indium gallium oxide (amorphous, 2 In per 1 Ga), In atom (bonded to 5 O; 2.32 Å from the defect) at an O vacancy with one H 4.3 Å away (charge -1; as H on metal; the missing O was bonded to 2 In and 1 Ga; the metals nearest to the vacant site are In at 1.8 Å, In at 2.0 Å, In at 2.2 Å, In at 2.3 Å and In at 3.8 Å) by LAK on r²SCAN geometries (remark: such values missed their lab check, which had only other elements; a learned potential made the glass; it may ionize in a larger cell; metals trap two of the electrons, and in HSE06 such forms are almost never as stable as charge +1) -> quadrupole coupling C_Q of ¹¹⁵In 193 MHz
indium zinc oxide (amorphous, 2 In per 1 Zn), In atom (neighbours O at 2.07, 2.19, 2.22, 2.27 and 2.35 Å; H at 1.83 Å; nearest metal In at 3.12 Å; 1.83 Å from the defect) at interstitial H (charge -1; as H on metal; nearest metals In at 1.8 Å, In at 2.1 Å, In at 2.4 Å, Zn at 3.0 Å and Zn at 3.1 Å) by HSE06 on r²SCAN geometries (remark: such values missed their lab check, which had only other elements; a learned potential made the glass; usually not the lowest form at this charge) -> quadrupole coupling C_Q of ¹¹⁵In -307 MHz, field-gradient asymmetry η 0.26
indium zinc oxide (amorphous, 1 In per 1 Zn), In atom (with a share of the trapped electrons; neighbours O at 2.08, 2.14, 2.31 and 2.39 Å; nearest metal Zn at 2.51 Å; 3.5 Å from the defect) at interstitial H (charge -1; as a hydroxyl; nearest metals Zn at 2.5 Å, In at 2.6 Å, In at 2.8 Å, Zn at 2.8 Å and In at 3.5 Å) by LAK on r²SCAN geometries (remark: such values missed their lab check, which had only other elements; a learned potential made the glass; it may ionize in a larger cell; metals trap two of the electrons, and in HSE06 such forms are almost never as stable as charge +1; includes a lasting rearrangement of the glass) -> quadrupole coupling C_Q of ¹¹⁵In -395 MHz, field-gradient asymmetry η 0.24
amorphous multicomponent oxide with In, Ga and Zn cations in a mole ratio of 1:2:1, In atom (bonded to 5 O; 3.23 Å from the defect) at an O vacancy with one H 3.3 Å away (charge -1; as H on metal; the missing O was bonded to 2 Ga and 1 Zn; the metals nearest to the vacant site are In at 1.5 Å, Ga at 1.8 Å, Zn at 2.1 Å, In at 3.2 Å and Ga at 3.3 Å) by HSE06 on r²SCAN geometries (remark: such values missed their lab check, which had only other elements; a learned potential made the glass; metals trap two of the electrons, and in HSE06 such forms are almost never as stable as charge +1) -> quadrupole coupling C_Q of ¹¹⁵In 251 MHz
indium zinc oxide (amorphous, 1 In per 2 Zn), In atom (neighbours O at 2.08, 2.12, 2.14 and 2.18 Å; H at 1.87 Å; nearest metal In at 3.10 Å; 1.87 Å from the defect) at an O vacancy holding two H (charge +2; as one H on metal and a hydroxyl; the missing O was bonded to 2 In and 2 Zn; nearest metals In at 2.1 Å, Zn at 2.1 Å, Zn at 2.4 Å, In at 2.8 Å and Zn at 3.0 Å) by LAK on r²SCAN geometries (remark: such values missed their lab check, which had only other elements; a learned potential made the glass) -> quadrupole coupling C_Q of ¹¹⁵In 259 MHz, field-gradient asymmetry η 0.23
amorphous multicomponent oxide with In, Ga and Zn cations in a mole ratio of 3:1:1, In atom (bonded to 5 O; 3.16 Å from the defect) at an O vacancy (charge +2; the missing O was bonded to 3 In; nearest metals In at 2.4 Å, In at 2.5 Å, In at 3.0 Å, Zn at 3.1 Å and In at 3.2 Å) by r2SCAN (remark: such values missed their lab check, which had only other elements; a learned potential made the glass) -> quadrupole coupling C_Q of ¹¹⁵In -162 MHz, field-gradient asymmetry η 0.88
amorphous multicomponent oxide with In, Ga and Zn cations in a mole ratio of 1:1:4, In atom (bonded to 5 O at 2.08 to 2.28 Å), quenched, defect-free, sample ID 6 by r²SCAN with semicore states (remark: such values missed their lab check, which had only other elements; a learned potential made the glass) -> quadrupole coupling C_Q of ¹¹⁵In 196 MHz
amorphous In-Ga-Zn oxide (In:Ga:Zn = 10:1:1), In atom (bonded to 6 O; 3.92 Å from the defect) at interstitial H (charge -1; as H on metal; nearest metals In at 1.8 Å, Zn at 2.7 Å, In at 2.9 Å, In at 3.3 Å and Ga at 3.3 Å) by LAK on r²SCAN geometries (remark: such values missed their lab check, which had only other elements; a learned potential made the glass; the structure isn't a minimum in HSE06; usually not the lowest form at this charge) -> quadrupole coupling C_Q of ¹¹⁵In -193 MHz
amorphous multicomponent oxide with In, Ga and Zn cations in a mole ratio of 3:2:1, In atom (bonded to 5 O; to 6 O without the defect; 3.41 Å from the defect) at interstitial H (charge -1; as a hydroxyl; nearest metals Ga at 2.4 Å, In at 2.7 Å, Ga at 2.8 Å, Ga at 3.0 Å and Ga at 3.0 Å) by HSE06 on r²SCAN geometries (remark: such values missed their lab check, which had only other elements; a learned potential made the glass; metals trap two of the electrons, and in HSE06 such forms are almost never as stable as charge +1; the sign means little, as η is near 1) -> quadrupole coupling C_Q of ¹¹⁵In -250 MHz
indium zinc oxide (amorphous, 5 In per 1 Zn), In atom (neighbours O at 2.02, 2.19, 2.28, 2.30 and 2.64 Å; H at 1.83 Å; nearest metal In at 3.17 Å; 1.83 Å from the defect) at interstitial H (charge -1; as H on metal; nearest metals In at 1.8 Å, In at 2.3 Å, In at 2.4 Å, In at 3.6 Å and In at 3.7 Å) by r2SCAN (remark: such values missed their lab check, which had only other elements; a learned potential made the glass; usually not the lowest form at this charge; includes a lasting rearrangement of the glass) -> quadrupole coupling C_Q of ¹¹⁵In 324 MHz, field-gradient asymmetry η 0.80
amorphous multicomponent oxide with In, Ga and Zn cations in a mole ratio of 2:1:2, In atom (bonded to 5 O at 2.03 to 2.53 Å), quenched, defect-free, sample ID 7 by LAK on r²SCAN geometries (remark: such values missed their lab check, which had only other elements; a learned potential made the glass) -> quadrupole coupling C_Q of ¹¹⁵In -196 MHz
amorphous In-Ga oxide (In:Ga = 3:1), In atom (bonded to 6 O; 3.54 Å from the defect) at an O vacancy holding one H (charge +1; as H on metal; the missing O was bonded to 3 In and 1 Ga; nearest metals Ga at 2.0 Å, In at 2.1 Å, In at 2.2 Å, In at 2.4 Å and In at 3.6 Å) by r2SCAN (remark: such values missed their lab check, which had only other elements; a learned potential made the glass; the sign means little, as η is near 1) -> quadrupole coupling C_Q of ¹¹⁵In 212 MHz, field-gradient asymmetry η 0.92
indium gallium oxide (amorphous, 1 In per 1 Ga), In atom (bonded to 6 O; 2.80 Å from the defect) at two interstitial H from a split H2 (charge 0; as one H on metal and a hydroxyl; the metals nearest to either H are In at 1.8 Å, Ga at 2.3 Å, In at 2.7 Å, In at 2.7 Å and In at 2.8 Å) by HSE06 on r²SCAN geometries (remark: such values missed their lab check, which had only other elements; a learned potential made the glass) -> quadrupole coupling C_Q of ¹¹⁵In 120 MHz
indium zinc oxide (amorphous, 1 In per 3 Zn), In atom (bonded to 5 O and 1 H; to 5 O without the defect; 1.95 Å from the defect) at interstitial H (charge -1; as H on metal; nearest metals Zn at 1.6 Å, In at 1.9 Å, Zn at 2.4 Å, Zn at 3.1 Å and Zn at 3.4 Å) by LAK on r²SCAN geometries (remark: such values missed their lab check, which had only other elements; a learned potential made the glass; usually not the lowest form at this charge) -> quadrupole coupling C_Q of ¹¹⁵In -119 MHz
amorphous multicomponent oxide with In, Ga and Zn cations in a mole ratio of 1:1:2, In atom (bonded to 5 O at 2.02 to 2.61 Å), quenched, defect-free, sample ID 8 by LAK on r²SCAN geometries (remark: such values missed their lab check, which had only other elements; a learned potential made the glass) -> quadrupole coupling C_Q of ¹¹⁵In -306 MHz
amorphous multicomponent oxide with In, Ga and Zn cations in a mole ratio of 4:1:1, In atom (with a share of the trapped electrons; neighbours O at 2.20, 2.21, 2.23 and 2.34 Å; nearest metal Ga at 2.82 Å; 4.95 Å from the defect) at an O vacancy holding one H (charge -1; as H on metal; the missing O was bonded to 2 In, 1 Ga and 1 Zn; nearest metals Zn at 2.0 Å, In at 2.2 Å, In at 2.3 Å, Ga at 2.5 Å and Ga at 3.3 Å) by HSE06 on r²SCAN geometries (remark: such values missed their lab check, which had only other elements; a learned potential made the glass; it may ionize in a larger cell; metals trap two of the electrons, and in HSE06 such forms are almost never as stable as charge +1) -> quadrupole coupling C_Q of ¹¹⁵In 188 MHz, field-gradient asymmetry η 0.68
amorphous In2O3, In atom (bonded to 5 O; 3.61 Å from the defect) at an O vacancy (charge 0; the missing O was bonded to 4 In; nearest metals In at 1.9 Å, In at 2.0 Å, In at 2.4 Å, In at 2.5 Å and In at 3.6 Å) by LAK on r²SCAN geometries (remark: such values missed their lab check, which had only other elements; a learned potential made the glass; it may ionize in a larger cell) -> quadrupole coupling C_Q of ¹¹⁵In 203 MHz
amorphous multicomponent oxide with In, Ga and Zn cations in a mole ratio of 1:3:6, In atom (bonded to 6 O at 2.10 to 2.36 Å), quenched, defect-free, sample ID 8 by r²SCAN with semicore states (remark: such values missed their lab check, which had only other elements; a learned potential made the glass; the sign means little, as η is near 1) -> quadrupole coupling C_Q of ¹¹⁵In -205 MHz
indium gallium oxide (amorphous, 1 In per 5 Ga), In atom (bonded to 5 O; to 6 O without the defect; 2.19 Å from the defect) at an O vacancy (charge 0; the missing O was bonded to 1 In and 2 Ga; nearest metals Ga at 1.5 Å, Ga at 1.7 Å, In at 2.2 Å, Ga at 3.5 Å and Ga at 3.6 Å) by HSE06 on r²SCAN geometries (remark: such values missed their lab check, which had only other elements; a learned potential made the glass) -> quadrupole coupling C_Q of ¹¹⁵In -195 MHz
amorphous multicomponent oxide with In, Ga and Zn cations in a mole ratio of 2:1:3, In atom (bonded to 6 O; 3.71 Å from the defect) at an O vacancy holding two H (charge 0; as two H on metals; the missing O was bonded to 2 In and 2 Zn; nearest metals In at 2.2 Å, In at 2.2 Å, Zn at 2.4 Å, Zn at 3.1 Å and Zn at 3.1 Å) by HSE06 on r²SCAN geometries (remark: such values missed their lab check, which had only other elements; a learned potential made the glass; the sign means little, as η is near 1) -> quadrupole coupling C_Q of ¹¹⁵In -240 MHz
amorphous multicomponent oxide with In, Ga and Zn cations in a mole ratio of 2:3:1, In atom (bonded to 6 O at 2.09 to 2.61 Å), quenched, defect-free, sample ID 7 by LAK on r²SCAN geometries (remark: such values missed their lab check, which had only other elements; a learned potential made the glass) -> quadrupole coupling C_Q of ¹¹⁵In 170 MHz
a-InGaZnO4 (cooling rate 3 K/ps), In atom (bonded to 5 O; 2.60 Å from the defect) at an O vacancy holding one H (charge -1; as H on metal; the missing O was bonded to 1 In, 1 Ga and 1 Zn; nearest metals Ga at 1.6 Å, In at 1.9 Å, Zn at 1.9 Å, Ga at 3.2 Å and In at 3.5 Å) by HSE06 on r²SCAN geometries (remark: such values missed their lab check, which had only other elements; a learned potential made the glass; metals trap two of the electrons, and in HSE06 such forms are almost never as stable as charge +1; includes a lasting rearrangement of the glass) -> quadrupole coupling C_Q of ¹¹⁵In 115 MHz
amorphous multicomponent oxide with In, Ga and Zn cations in a mole ratio of 4:2:3, In atom (bonded to 5 O; 2.71 Å from the defect) at interstitial H (charge +1; as a hydroxyl; nearest metals In at 2.6 Å, In at 2.7 Å, In at 2.8 Å, In at 2.9 Å and Ga at 3.1 Å) by LAK on r²SCAN geometries (remark: such values missed their lab check, which had only other elements; a learned potential made the glass) -> quadrupole coupling C_Q of ¹¹⁵In 211 MHz
amorphous In-Ga-Zn oxide (In:Ga:Zn = 5:1:3), In atom (bonded to 4 O; 3.31 Å from the defect) at interstitial H (charge -1; as a hydroxyl; nearest metals Zn at 2.5 Å, Zn at 2.8 Å, In at 2.8 Å, In at 2.8 Å and Zn at 2.8 Å) by HSE06 on r²SCAN geometries (remark: such values missed their lab check, which had only other elements; a learned potential made the glass; it may ionize in a larger cell; metals trap two of the electrons, and in HSE06 such forms are almost never as stable as charge +1; includes a lasting rearrangement of the glass) -> quadrupole coupling C_Q of ¹¹⁵In 215 MHz